DFT-HSE06 run on 2H-aluminum nitride, osmium on the aluminum site (OsAl), charge +3, spin 1, about C3v symmetry, nucleus: N with 4 Al at 1.86 to 1.91 Å, 3.7 Å from the atom with the most spin, mean of 6 alike finished: p-orbital spin population in the atom's PAW sphere = 0.006 electrons
DFT-r2SCAN run on a-InGaZnO (In:Ga:Zn = 1:1:2), Zn atom (bonded to 5 O; 2.60 Å from the defect) at interstitial H (charge -1; as a hydroxyl; nearest metals Zn at 2.5 Å, Ga at 2.5 Å, Zn at 2.6 Å, Ga at 2.7 Å and Zn at 2.8 Å) (remark: such values missed their lab check; a learned potential made the glass; metals trap two of the electrons, and in HSE06 such forms are almost never as stable as charge +1; includes a lasting rearrangement of the glass; the sign means little, as η is near 1) finished: ⁶⁷Zn quadrupole coupling constant (C_Q) = -23.2 MHz, quadrupole asymmetry parameter η = 0.95
DFT-r2SCAN run on amorphous In-Ga oxide (In:Ga = 2:1), O atom (bonded to 1 In and 3 Ga; 2.87 Å from the defect) at an O vacancy (charge 0; the missing O was bonded to 1 In and 2 Ga; nearest metals Ga at 1.7 Å, Ga at 2.0 Å, In at 2.4 Å, In at 2.9 Å and Ga at 3.7 Å) (remark: not checked against measurements; a learned potential made the glass; it may ionize in a larger cell; with the core hole its sign may differ) finished: initial-state O 1s core-level binding energy shift relative to the O average in the defect-free film = 0.69 eV, O 1s binding energy shift without final-state effects, relative to the same atom in the absence of the defect = -0.04 eV
transition-state theory on RPBE with r2SCAN+rVV10's prefactor run on a single Ta adatom on Pt(111) under 1.5% of biaxial compression (remark: not checked against measurements) finished: hop frequency per pathway in the easiest direction at 25 °C = 8.8e+09 s⁻¹, hop frequency per pathway in the easiest direction at 100 °C = 2.9e+10 s⁻¹, hop frequency per pathway in the easiest direction at 250 °C = 1.1e+11 s⁻¹
r2SCAN on HSE06 geometries run on α-alumina, nitrogen-zinc pair (NO–ZnAl), charge state +1, total spin 1/2, approximate point group C1 (remark: this charge is never the stable one) finished: net spin magnetization summed over all Al sites = 0.01 electrons, net spin magnetization summed over all N sites = 0.69 electrons, net spin magnetization summed over all O sites = 0.27 electrons, net spin magnetization summed over all Zn sites = 0.03 electrons
RPBE//rev-vdW-DF2 run on Ti(cyclo[CCHCHCHCHCH])(C6H6) adsorbed on Si/Ti-terminated C54-TiSi2(131) (axes a < b < c) (remark: the same calculation in rev-vdW-DF2 missed its lab check) finished: formation energy (reference species: Ti(s), CH4(g), H2(g)) = 13.42 eV
DD-PBE0 on HSE06 geometries run on zinc-blende InP (space group F-43m), P on In's site next to P on In's site, charge -1, spin 1/2, about C1 symmetry, nucleus: In with 4 P at 2.55 to 2.58 Å, 4.41 Å from the atom with the most spin (remark: this charge is never the stable one; the isotropic part lacks core polarization) finished: indium-115 isotropic HFC constant = 127 MHz, ¹¹⁵In dipolar hyperfine coupling T (A∥ = A_iso + 2T) = 7.66 MHz
LAK with a full core hole on r2SCAN geometries run on amorphous Ga-Zn-O with Ga:Zn = 5:1, O atom (neighbours Ga at 1.83 Å (which has 4 O), Ga at 1.95 Å (5 O), Zn at 2.07 Å (4 O)), non-defective cell, melt-quench realization 3, spectrum broadened by 1 eV, photon energies calibrated using the experimental ZnO peak (remark: such values missed their lab check; a learned potential made the glass) finished: oxygen K-edge photoabsorption onset (defined by σ reaching 0.25 Mb) = 532.44 eV, E_centroid (O K-edge XAS, 528–548 eV) = 538.29 eV, 1st peak energy in O K-XANES (of 2 peaks) = 534.3 eV, energy of the 2nd of 2 peaks in the O K-edge XANES = 540.7 eV
ωB97M-V//ωB97X-D3(BJ) run on gas-phase dissociative ionization e⁻ + La(NH2)(OEt)2 → La(OEt)2⁺ + NH2 + 2 e⁻ (remark: not checked against measurements) finished: thermodynamic energy threshold E_thr at 0 K = 8.61 eV
HSE06 on r2SCAN+rVV10 geometries run on a free-standing (011) film of 4 cation layers cut from polar orthorhombic (Pca21) Hf0.5Zr0.5O2, polar axis c, Hf and Zr in alternate planes, with 1 × (OH⁻ added on the positive face and H⁺ added on the negative face) per 37 Å² cell (remark: not checked against measurements; the bare film is only metastable) finished: ΔE per surface charge pair added by H2O uptake, vs. the bare slab (negative if favorable) = -3.103 eV
PBE0-D3(BJ)/SMD//B3LYP-D4 with no outer waters run on complexation equilibrium [Sn(H3SiO4)(H2O)4]⁺ + H3SiO4⁻ ⇄ [Sn(H3SiO4)2(H2O)2] + 2 H2O in water, ligand, in any protonation state: silicate (remark: the same calculation in ωB97M-V/SMD missed its lab check; the method's mean absolute error on like measurements is 10.0 log units) finished: log K for binding at 25 °C = 16.0
rev-vdW-DF2 on r2SCAN+rVV10 geometries run on amorphous phase of As2Se3, reaction As-Se + HCl → As-Cl + H-Se of one molecule with one As-Se bond, average of 3 typical bonds (remark: barely checked against measurements; a learned potential made the glass; probably about 0.2 eV too low, to judge by coupled cluster on molecules; many such bonds gave no path; at some sites it includes a lasting rearrangement of the glass; at some sites a higher saddle may lie on the way) finished: relative TS energy ΔE_TS (w.r.t. the gas-phase reactant and guest-free glass) = 0.78 eV
PBEsol on r2SCAN geometries run on hexagonal zirconium diboride (ZrB2) (space group P6/mmm), iridium on the zirconium site (IrZr), chemical-potential range limited by precipitation of the pure elements or by vacancies forming spontaneously, without other compounds as competing phases (remark: not checked against measurements; may not be converged with the cell's size) finished: heat of solution of bulk iridium at the Zr-rich limit = 5.49 eV, heat of solution of bulk iridium at the B-rich limit = 2.25 eV
DFT (LDA) run on Sr-site-substituted SrTiO3 in the perovskite structure (4 Ba per 8 f.u.), one quasi-random cell, (110) film clamped to the lattice of SrRuO3, space group Ama2, pseudocubic axes a ≤ b, single domain at 0 K and fixed strain (remark: the same calculation in r2SCAN+rVV10 missed its lab check; functionals disagree over twofold along one direction; functionals give different space groups; for one orientation of the dopants; the cell is polar, so this may be a frozen ferroelectric's response; omits the quantum motion that keeps real SrTiO3 non-polar) finished: isotropic average of the static dielectric tensor = 207, static out-of-plane permittivity = 149, static ε_r (E ∥ a) = 166, total (electronic + ionic) dielectric constant along b = 166, ε_c(0) = 288
r2SCAN+rVV10 run on single Os adatom on the Ru(0001) surface finished: shortest distance to an Ru atom at the most stable adsorption site = 2.34 Å, Δz from the clean surface's topmost atom, at the most stable binding site = 1.69 Å, Bader charge q in the most favorable site = -0.16 e, size of the adatom's Hirshfeld spin moment at its lowest-energy binding site = 0.00 μ_B, hcp-site energy referenced to the fcc site = -0.407 eV
detailed balance with unit sticking on rev-vdW-DF2 run on CH4* on Ir(100) (remark: this method missed its lab check on binding energies) finished: log10 of the desorption rate constant in s⁻¹ at 200 °C = 11.2, log10 of the desorption rate constant in s⁻¹ at 300 °C = 11.3, log10 of the desorption rate constant in s⁻¹ at 400 °C = 11.3